r²SCAN on HSE06 geometries predicts that substitutional In on the Ga site adjacent to substitutional Mn on the Ga site in GaN (charge +1, spin 3/2, about C1 symmetry, nucleus: Ga with 4 N at 1.93 to 2.01 Å, 3.18 Å from the atom with the most spin) (remark: the isotropic part lacks core polarization; in a test radical the isotropic part was over 25% off the all-electron value) has a gallium-69 contact hyperfine constant of 20.5 MHz and a dipolar hyperfine coupling T(⁶⁹Ga) (A∥ = A_iso + 2T) of 1.25 MHz. PBEsol on HSE06 geometries gives substitutional Ca on the Ga site adjacent to substitutional Li on the Ga site in beta-Ga₂O₃ (C2/m) (charge -2, spin 1/2, on the Ga site with 4 O at a mean 1.84 Å and the Ga site with 6 O at a mean 2.00 Å, about C1 symmetry, nucleus: Ga with 4 O at 1.78 to 1.89 Å, 3.01 Å from the atom with the most spin) (remark: the isotropic part lacks core polarization) a gallium-69 contact hyperfine constant of -23.0 MHz and a dipolar hyperfine coupling T(⁶⁹Ga) (A∥ = A_iso + 2T) of 0.65 MHz. r²SCAN on HSE06 geometries gives antisite Ga on the As sublattice adjacent to substitutional S on the As site in GaAs (charge 0, spin 1/2, about C1 symmetry, nucleus: Ga with 1 Ga at 2.37 Å and 3 As at 2.46 to 2.47 Å, 2.37 Å from the atom with the most spin) (remark: sensitive to the k-mesh; rough, as it's sensitive to the k-mesh; the isotropic part lacks core polarization; in a test radical the isotropic part was over 25% off the all-electron value) a gallium-69 contact hyperfine constant of -43.1 MHz and a dipolar hyperfine coupling T(⁶⁹Ga) (A∥ = A_iso + 2T) of 0.43 MHz. HSE06 gives substitutional Ga on the Mg site adjacent to a missing Mg atom in MgO (charge +2, spin 3/2, about C2v symmetry, nucleus: Ga with 6 O at 1.97 to 2.10 Å, part of the defect, 3.58 Å from the atom with the most spin) (remark: the isotropic part lacks core polarization) a gallium-69 contact hyperfine constant of -1.79 MHz and a dipolar hyperfine coupling T(⁶⁹Ga) (A∥ = A_iso + 2T) of 0.18 MHz.